The Se_i^× defect in RbAg3Se2 [#164] (36-atom cell, from the pure elements) was studied in r2SCAN, where its defect formation energy equals 0.89 eV.